{"compound": "Ruddlesden-Popper Sr₄Ti₃O₁₀ supercell (2 f.u.) in which Pb replaces 4 of the Sr atoms", "system": "lowest-energy arrangement among those sampled, no residual stress, space group P1, a ≤ b on the ideal RP lattice, single domain, 0 K, constant-strain conditions", "method": "r²SCAN+rVV10 with PBEsol's Born charges and ε∞", "remark": "this method missed its lab check; the cell is polar, so this may be a frozen ferroelectric's response; its symmetry isn't settled", "lowest principal value of the static dielectric constant κ": 38.4, "principal static dielectric constant ε2 (ε1 ≤ ε2 ≤ ε3)": 91.1, "largest principal static dielectric constant": 130}
{"compound": "bare amorphous Al2O3", "system": "surface Al atom (bonded to 4 O, and to P of the adsorbate; 1.2 Å below the adsorbate-free surface's top heavy atom) beside intact adsorbed PH3, coverage 0.90 per nm²", "method": "PBEsol ΔSCF on r²SCAN+rVV10 geometries", "remark": "its lab check passed, but had no case like this; one small patch, and a learned potential made the glass; its calibration, in a metal, may not carry over", "Al 2p3/2 binding energy (referenced to the vacuum level of the adsorbate-free surface, calibrated to one measured line) [eV]": 79.99}
{"compound": "NbAl3", "space_group": "I4/mmm", "system": "B trapped at a vacancy of Nb, B next to 4 Al and 1 Nb", "method": "DFT (r2SCAN)", "closest B-Al contact [angstrom]": 2.05, "closest B-Nb contact [angstrom]": 2.42, "d(B–V_Nb) with the vacancy at the nearest ideal Nb site [angstrom]": 1.48}
{"compound": "Ru solute at the Σ9(114)[11̄0] STGB in fcc Rh", "system": "Γ = 1/1.23 atoms/nm²", "method": "DFT (r2SCAN)", "remark": "only its sign was checked against measurements; the host has moments that may be an artifact; the fracture surfaces are metastable", "solute-induced change in the work of separation per solute atom in the Rice-Wang model, lowest-energy site on either fracture surface (negative = embrittling) [eV]": -0.05, "change in ideal work of separation per area, solute in its most stable free-surface site on either side [J/m²]": -0.01}
{"compound": "amorphous SiO2 of ordinary density, built by bond switching", "system": "one NO molecule, at one cell's lowest site, centred 3.14 Å from the nearest atom of the undisturbed glass, closest contact N to O 3.05 Å", "method": "r²SCAN+rVV10", "remark": "not checked against measurements; the glass is a bond-switching model; the search can miss sites where the gas takes an electron or reacts", "solution energy E_sol (gas-phase reference, negative = bound) [eV]": -0.36, "ZPE correction to the solution energy [eV]": 0.02}
{"compound": "wurtzite GaN co-doped with Be (4.17% of cation sites) and Zr (4.17% of cation sites)", "system": "unstressed, disorder represented by a single Ga₄₄Be₂Zr₂N₄₈ quasirandom cell", "method": "DFT (PBEsol)", "remark": "not checked against measurements", "thickness-extensional coupling factor squared, k_t² [%]": 1.8}
{"compound": "Co₂(CO)₈/SiH₄ thermal ALD of CoSi₂ (Co₂(CO)₈ dosed first) on Si-terminated CoSi₂(111)", "system": "doses: 10 Pa for 2 s then 100 Pa for 10 s, with 5 s purges", "method": "a mean-field microkinetic model on RPBE//rev-vdW-DF2 (worse than guessing on published processes)", "remark": "this model missed its lab check; growth from the precursor alone may be false; the model has no sink for the precursor's carbon, so any that stays limits growth; unlimited, CVD-like growth from an endless supply of gas; the amount may depend on the film's assumed reach", "net growth per cycle (GPC) of Co at 400 °C [atoms/nm²]": 22, "net growth per cycle (GPC) of Si at 400 °C [atoms/nm²]": 44}
{"compound": "bare tetragonal SrTiO3(001), SrO-ended", "system": "ordered monolayer of the sulfonic acid C8H18O3S (R-SO3H → RSO3* + H*, R = octyl, H* on a surface anion), 2.2 molecules/nm², 2 per cell", "method": "optB88-vdW on rev-vdW-DF2 geometries", "remark": "not checked against measurements", "ΔE_rxn per molecule (vs uncoated surface + gas, negative if favourable) [eV]": -3.88}
{"compound": "reaction AlH3(N(CH3)3)* → AlH3* + N(CH3)3* on Al/Ir-terminated IrAl(110) precovered with 2.9 CH2CHCH2 per nm²", "system": "surface cell area 1.02 nm²", "method": "harmonic transition-state theory on optB88-vdW//rev-vdW-DF2", "remark": "the same calculation in rev-vdW-DF2 missed its lab check on clean surfaces' barriers; a bond is so stretched that an adsorbate may be little more than its pieces; the barrier may be far too high, as the path may not begin at the reactant's lowest pose; only an estimate, as no saddle converged; may be too fast, as any rise to the separated fragments isn't counted", "log10(k1/s⁻¹), forward step, T = 200 °C": 6.4, "log10(k1/s⁻¹), forward step, T = 300 °C": 7.6, "log10(k1/s⁻¹), forward step, T = 400 °C": 8.5}
{"compound": "tungsten substituted on a Ti site at the CSL interface between C54-type TiSi₂(001) and bilayer graphene", "system": "one solute atom every 0.59 nm², surface cells coinciding 1:4, rotation angle 0.1°, graphene strained -2.8%/-3.4%, a-shortest, c-longest axis setting", "method": "RPBE+D4", "remark": "not checked against measurements; an idealized interface, with no sites tried inside the graphene", "solute binding energy at the most stable site relative to a substitutional site in bulk TiSi₂, negative if bound [eV]": 0.28}
{"compound": "amorphous Ga-Zn-O with Ga:Zn = 1:1", "system": "O atom (bonded to 1 Ga and 3 Zn at 1.88 to 2.16 Å), melt-quench model no. 7, without defects", "method": "DFT (r2SCAN)", "remark": "such values missed their lab check; a learned potential made the glass", "¹⁷O quadrupole coupling C_Q (eQV_zz/h) [MHz]": -1.86, "EFG asymmetry parameter η": 0.70}
{"compound": "V_N–2F complex near the Al₂O₃/GaN(0001) interface", "system": "N-face GaN(0001̄)/Al₂O₃, interface no. 2, 0.9 Å on the GaN side", "method": "DFT (r2SCAN)", "remark": "one site in one model; shallow levels aren't counted; includes a wider rearrangement of the stack; its depth differs with its charge", "lowest-energy charge state over the entire GaN bandgap [e]": 1}
{"compound": "alpha-quartz germanium oxide", "system": "Hf–vacancy complex (Hf_Ge–V_O), charge +2, atom: Hf with 6 O at 1.89 to 2.65 Å, part of the defect", "method": "DFT (r2SCAN)", "ground-state Bader charge of Hf [e]": 2.61}
{"compound": "6-atom cobalt cluster supported on β-Si₃N₄(101̄0) bearing 4.5 NH₂ and 4.5 NH per square nanometre", "system": "no reaction with the surface", "method": "r²SCAN+rVV10", "remark": "this method missed its lab check; may include a change of the surface itself; an atom lies within the surface; the flat form isn't level", "heaped or upright minus flat-lying energy difference [eV]": -1.26}
{"compound": "periclase (magnesia)", "system": "Ti–vacancy complex (Ti_Mg–V_Mg), most favourable atomic arrangement for each defect charge", "method": "hybrid DFT (HSE06)", "remark": "the supercell may bias an open shell's anisotropy; not checked against measurements", "lowest diagonal component of the elastic dipole tensor in its principal axes, for charge state -2 and a Fermi level at the valence band edge (positive if it swells the crystal) [eV]": 7.0, "middle principal elastic dipole moment at charge -2, Fermi level at VBM (sign convention: positive expands the crystal) [eV]": 8.0, "largest eigenvalue of the defect force-dipole tensor at charge -2, with the Fermi level at the valence band edge (positive when the defect expands the lattice) [eV]": 10.0}
{"compound": "Si0.5Ge0.5(100), with OH on each dimer's Si and H on its Ge, on alternate sides of the row", "system": "band of the antisymmetric Hf-Cl stretch of Cl bonded to Hf (mixed with the motion of the slab's own bonds; 2 modes per cell) at the reacting site after the step O-H* + HfCl4 → O-HfCl3* + HCl, 1.2 nm² cell", "method": "r²SCAN+rVV10", "remark": "one random arrangement of the alloy; the product may have lower forms; less sure, as it couples to atoms that were held", "contribution of the assigned motion to the band [%]": 77}